At the r²SCAN level, polar orthorhombic (space group No. 29) HfO₂ with Y on 6.25% of cation sites, compensating V_O on 1.56% and uncompensated V_O on 1.56% of O sites (σ = 0, Hf₃₀Y₂O₆₂ SQS (one configuration), lowest path found for P reversal of 32 f.u., no constraint on the path) (remark: not checked against measurements; a path that begins at a vacancy wasn't tried) shows a switching barrier of 54.6 meV per formula unit.
At the PBEsol level, polar orthorhombic (Pca21) ZrO2 with Y on 6.25% of the cation sites, compensating vacancies on 1.56% of the O sites and uncompensated vacancies on 1.56% of the O sites (stress-free, one quasi-random Zr30Y2O62 cell, lowest unconstrained path found for polarization reversal in 32 formula units) (remark: not checked against measurements; a path that begins at a vacancy wasn't tried) shows a switching barrier of 33.1 meV per formula unit.
According to r2SCAN+rVV10, Pca2₁ HfO₂ with 6.25% Si on the cation sites ((001) epitaxial film, +1% biaxial strain, alloy modeled by one Hf₃₀Si₂O₆₄ SQS, polarization reversal of 32 formula units along the lowest path found without constraints) (remark: not checked against measurements; the polar phase is strongly distorted; the path passes a structure below both polar states) has a switching barrier of 2.5 meV per formula unit.
At the PBEsol level, polar orthorhombic (Pca21) ZrO2 with Ce on 6.25% of the cation sites ((001) film at -2% biaxial strain, one quasi-random Zr30Ce2O64 cell, lowest unconstrained path found for polarization reversal in 32 formula units) (remark: not checked against measurements) shows a switching barrier of 27.3 meV per formula unit.
According to LDA, polar orthorhombic (Pca21) Hf0.5Zr0.5O2 with La on 12.5% of the cation sites and F on 6.25% of the anion sites (stress-free, one quasi-random Hf14Zr14La4O60F4 cell, uniform polarization reversal through the tetragonal structure) (remark: not checked against measurements; the tetragonal structure is distorted) has a switching barrier of 43.3 meV per formula unit, an energy of the reversed state relative to the start, with the dopants left in place of 31.0 meV per formula unit and a spontaneous polarization (half the charge switched along c) of 42.6 μC/cm².
At the r²SCAN level, wurtzite AlN with Sc on 25% of the cation sites, with the dopants confined to every second basal plane (stress-free, Al36Sc12N48 cell, lowest unconstrained path found for polarization reversal in 48 formula units) (remark: not checked against measurements) shows a switching barrier of 75.3 meV per formula unit.
According to HSE06 on r2SCAN+rVV10 geometries, substoichiometric polar Pca2_1 ZrO₂ with uncompensated oxygen vacancies occupying 4.69% of the O sublattice (lowest unconstrained ferroelectric switching pathway identified for 32 f.u., Zr₃₂O₆₁ supercell, zero external stress) (remark: not checked against measurements; the saddle is unconfirmed; a path that begins at a vacancy wasn't tried) has a switching barrier of 38.0 meV per formula unit.
At the HSE06 on r2SCAN+rVV10 geometries level, wurtzite-type AlN with boron substituted on 25% of the cation sites (σ = 0, Al₃₆B₁₂N₄₈ SQS (one configuration), lowest path found for P reversal of 48 f.u., no constraint on the path) (remark: not checked against measurements) shows a switching barrier of 60.2 meV per formula unit.
According to PBEsol, polar o-HfO₂ co-doped on the cation sublattice with Y (3.12%) and Nb (3.12%) (zero external stress, one special quasi-random Hf₃₀YNbO₆₄ cell, domain-wall-free switching with interchange of the spacer and polar layers) (remark: not checked against measurements; another path to the same state is lower) has a switching barrier of 84.2 meV per formula unit.
At the PBEsol level, wurtzite-type AlN with indium substituted on 16.7% of the cation sites ((0001) epitaxial film, 0% biaxial strain, alloy modeled by one Al₄₀In₈N₄₈ SQS, polarization reversal of 48 formula units along the lowest path found without constraints) (remark: not checked against measurements) shows a switching barrier of 99.5 meV per formula unit.
According to r2SCAN+rVV10, gadolinium-doped Hf₀.₅Zr₀.₅O₂ in the polar Pca2_1 phase, Gd on 6.25% of cation sites with compensating V_O on 1.56% of O sites (film orientation (001), biaxial strain -1%, one Hf₁₅Zr₁₅Gd₂O₆₃ SQS, switching path: uniform, via Pbcm, oxygen through the cation planes) (remark: not checked against measurements) has a switching barrier of 141.7 meV per formula unit, an energy of the reversed state relative to the start, with the dopants left in place of 3.4 meV per formula unit and a spontaneous polarization (half the charge switched along c) of 65.7 μC/cm².
At the LDA level, magnesium-doped HfO₂ in the polar Pca2_1 phase, Mg on 3.12% of cation sites with compensating V_O on 1.56% of O sites (film orientation (111), biaxial strain +2%, one Hf₃₁MgO₆₃ SQS, switching path: uniform, via Pbcm, oxygen through the cation planes) (remark: not checked against measurements) shows a switching barrier of 166.9 meV per formula unit, an energy of the reversed state relative to the start, with the dopants left in place of -1.4 meV per formula unit and a spontaneous polarization (half the charge switched along c) of 69.3 μC/cm².
According to PBEsol, o-Hf₀.₅Zr₀.₅O₂ (Pca2₁, polar) ((001) film, -3% biaxial strain, Hf₁₆Zr₁₆O₆₄ SQS cell, homogeneous polarization switching via the tetragonal phase) (remark: not checked against measurements) has a switching barrier of 62.3 meV per formula unit and a spontaneous polarization (half the charge switched along c) of 63.9 μC/cm².
According to r²SCAN, strontium-doped HfO₂ in the polar Pca2_1 phase, Sr on 3.12% of cation sites with compensating V_O on 1.56% of O sites (σ = 0, Hf₃₁SrO₆₃ SQS (one configuration), lowest path found for P reversal of 32 f.u., no constraint on the path) (remark: not checked against measurements) has a switching barrier of 60.5 meV per formula unit.
According to LDA, wurtzite-type AlN with gallium substituted on 33.3% of the cation sites (zero stress, single Al₃₂Ga₁₆N₄₈ SQS, homogeneous polarization switching via the nonpolar h-BN-like phase) (remark: not checked against measurements) has a switching barrier of 322.1 meV per formula unit and an energy of the reversed state relative to the start, with the dopants left in place of 0.0 meV per formula unit.
At the r2SCAN+rVV10 level, polar orthorhombic (Pca21) ZrO2 with Ge on 6.25% of the cation sites ((111) film at +2% biaxial strain, one quasi-random Zr30Ge2O64 cell, uniform polarization reversal with oxygen crossing the cation planes, through Pbcm) (remark: not checked against measurements; the polar phase is strongly distorted) shows a switching barrier of 185.0 meV per formula unit, an energy of the reversed state relative to the start, with the dopants left in place of 9.1 meV per formula unit, a spontaneous polarization (half the charge switched along c) of 83.3 μC/cm² and a spontaneous polarization (normal to the film) of 47.5 μC/cm².